Ba2Zn4AlGaIn2 (Amm2); PET-MAD-S 1.6 (machine-learned potential); lowest zone-center optical phonon frequency (negative if imaginary) 26.34 cm^-1
GaAsO₄ (#82); DFT-PBEsol; lowest zone-center optical phonon frequency (negative if imaginary) 133.8 cm^-1; average high-frequency dielectric constant 2.789; direction-averaged n(0) 1.670; optical anisotropy Δn (n_e − n_o) 0.014
AlZrZnSn (#47); DFT-PBEsol; lowest zone-center optical phonon frequency (negative if imaginary) 118.2 cm^-1; λ 0.632; electron mean free path (EMFP) at 300 K 6.049 nm
GaBAs₂ (#160), at p = 2.5 GPa; DFT-r2SCAN; lowest zone-center optical phonon frequency (negative if imaginary) 86.84 cm^-1
Be₂C₃ (#58); DFT-r2SCAN; lowest zone-center optical phonon frequency (negative if imaginary) 268.2 cm^-1; average high-frequency dielectric constant 6.853; direction-averaged n(0) 2.618
NaBrF₂ (#194), at p = 4 GPa; DFT-r2SCAN; lowest zone-center optical phonon frequency (negative if imaginary) -64.28 cm^-1; average high-frequency dielectric constant 2.487; direction-averaged n(0) 1.577
ScZrTi2P2 (I4mm); DFT-HSE06; lowest zone-center optical phonon frequency (negative if imaginary) 174.2 cm^-1
ilmenite NaNbO₃, under biaxial strain of -1% in the (0001) plane; DFT-r2SCAN; lowest zone-center optical phonon frequency (negative if imaginary) 165.2 cm^-1; average high-frequency dielectric constant 3.742; direction-averaged n(0) 1.934; optical anisotropy Δn (n_e − n_o) -0.380
In₅P₂As₃ (#8), at p = 6 GPa; GFN1-xTB (tight binding); lowest zone-center optical phonon frequency (negative if imaginary) -28.76 cm^-1
HfSnS₃Te (#156); r²SCAN+rVV10; lowest zone-center optical phonon frequency (negative if imaginary) 17.96 cm^-1
BaYO₂Cl (#99); PET-MAD-S 1.6+D3(BJ) (machine-learned potential); lowest zone-center optical phonon frequency (negative if imaginary) 115.6 cm^-1; directionally averaged lattice thermal conductivity κ_L at 300 K 9.073 W/m·K; lattice contribution to the thermal conductivity normal to the c axis at 300 K 12.05 W/m·K; c-axis lattice thermal conductivity at 300 K 3.123 W/m·K; isotopically pure lattice thermal conductivity κ_pure at 300 K, averaged over x, y and z 9.117 W/m·K
CdTlGaSe₂Te₂ (#5); DFT-r2SCAN; lowest zone-center optical phonon frequency (negative if imaginary) 42.65 cm^-1
ScPO₄ (#14); PET-OMAD-S (machine-learned potential); lowest zone-center optical phonon frequency (negative if imaginary) 43.44 cm^-1
Hf₃Zn₂In (#123), +1% strain along [001], no Poisson relaxation; DFT-PBEsol; lowest zone-center optical phonon frequency (negative if imaginary) 61.73 cm^-1
TiAuAl2 (P4/mmm); DFT-PBEsol; lowest zone-center optical phonon frequency (negative if imaginary) 132.7 cm^-1
YMn₂SiP (#107); DFT-PBEsol; lowest zone-center optical phonon frequency (negative if imaginary) 173.1 cm^-1
LaNaOSe (#129), keeping the LaAgOSe lattice; DFT-r2SCAN; lowest zone-center optical phonon frequency (negative if imaginary) 71.91 cm^-1; average high-frequency dielectric constant 4.941; direction-averaged n(0) 2.223; optical anisotropy Δn (n_e − n_o) -0.108
Cs2PdBr3Cl (Amm2); DFT-HSE06; lowest zone-center optical phonon frequency (negative if imaginary) 46.15 cm^-1
Al₃N₂As (#156), keeping the Al₃N₂P lattice; SevenNet-l3i5 (machine-learned potential); lowest zone-center optical phonon frequency (negative if imaginary) 40.50 cm^-1
PdCu₄Sn (#216); DFT-PBEsol; lowest zone-center optical phonon frequency (negative if imaginary) 61.55 cm^-1
V₄Pd (#139); DFT-r2SCAN; lowest zone-center optical phonon frequency (negative if imaginary) 84.73 cm^-1
NaSrZnBi (F-43m); DFT-r2SCAN; lowest zone-center optical phonon frequency (negative if imaginary) 59.16 cm^-1
HfRuCuSi₂ (#119), +2.25% (001) biaxial strain, out-of-plane dimension fixed; MACE-MPA-0 (machine-learned potential); lowest zone-center optical phonon frequency (negative if imaginary) 73.06 cm^-1
Ga₆AlP₃As₄ (#160); PET-OMAD-S (machine-learned potential); lowest zone-center optical phonon frequency (negative if imaginary) 34.68 cm^-1; directionally averaged lattice thermal conductivity κ_L at 300 K 25.35 W/m·K; lattice contribution to the thermal conductivity normal to the c axis at 300 K 28.63 W/m·K; c-axis lattice thermal conductivity at 300 K 18.80 W/m·K; isotopically pure lattice thermal conductivity κ_pure at 300 K, averaged over x, y and z 25.86 W/m·K
La₄O₄TeS (#65), under biaxial strain of -0.8% in the (100) plane; DFT-PBEsol; lowest zone-center optical phonon frequency (negative if imaginary) 50.76 cm^-1; average high-frequency dielectric constant 6.427; direction-averaged n(0) 2.535
Cd₃Hg₂Zn₃S₈ (#156), under biaxial strain of -2% in the (0001) plane; Stillinger-Weber (force field); lowest zone-center optical phonon frequency (negative if imaginary) 25.52 cm^-1
beta-ZrSi (Cmcm); HISS; lowest zone-center optical phonon frequency (negative if imaginary) 166.4 cm^-1
MgCa2S3 (Immm); DFT-PBEsol; lowest zone-center optical phonon frequency (negative if imaginary) 107.7 cm^-1
MnGa₂S₄ (#82), under biaxial strain of +1.5% in the (001) plane; DFT-r2SCAN; lowest zone-center optical phonon frequency (negative if imaginary) 106.6 cm^-1
KCuTe (#63); HSE03 (remark: doubtful: it relaxed to a cell whose proportions differ from the given one's by over 8%); lowest zone-center optical phonon frequency (negative if imaginary) 26.92 cm^-1
TaAl3 (Pm-3m); DFT-PBEsol; lowest zone-center optical phonon frequency (negative if imaginary) 198.4 cm^-1
SrRh₂B₂N (#139); HSEsol; lowest zone-center optical phonon frequency (negative if imaginary) 129.2 cm^-1